Calculated properties

ωB97X-D3(BJ) run on transition state of the gas-phase protolysis RuCp2 + PH3 → Ru(PH2)Cp + CpH, singlet path finished: Ru-C distance (breaking bond) = 2.10 angstrom, Ru-C Mayer bond order (breaking bond) = 1.47, H-P distance (breaking bond) = 1.67 angstrom, H-P Mayer bond order (breaking bond) = 0.47, bond-forming Ru···P distance = 2.27 angstrom, Mayer bond index for the forming Ru-P bond = 0.91
ωB97X-D3(BJ) run on transition state of the gas-phase reaction Ru(C2H5)Cp(CO)2 + Si(O)(OSiH3)2 → Ru(OSi(OSiH3)2(CH2CH3))Cp(CO)2, singlet path, step 2 of 2; second reactant: a molecular model of a silanone, which is an Si=O; surface modeled: silica finished: Ru-C bond length (bond that breaks during the reaction) = 3.30 angstrom, Mayer bond order of the Ru–C bond broken in the reaction = 0.04, ruthenium–oxygen distance for the bond that the reaction forms = 2.61 angstrom, Ru–O Mayer BO (bond made in the reaction) = 0.10, silicon–carbon distance for the bond that the reaction forms = 1.85 angstrom, Si–C Mayer BO (bond made in the reaction) = 1.14
ωB97X-D3(BJ) run on transition state of the gas-phase reaction Ru(C2H5)Cp(CO)2 + Si(OH)(OSiH3)3 → Ru(OSi(OSiH3)3)Cp(CO)2 + C2H6, singlet path, step 1 of 2; second reactant: a molecular model of a lone silanol; surface modeled: silica finished: Ru-C bond length (bond that breaks during the reaction) = 2.36 angstrom, Mayer bond order of the Ru–C bond broken in the reaction = 0.52, H-O bond length (bond that breaks during the reaction) = 1.48 angstrom, Mayer bond order of the H–O bond broken in the reaction = 0.19, ruthenium–oxygen distance for the bond that the reaction forms = 3.04 angstrom, Ru–O Mayer BO (bond made in the reaction) = 0.03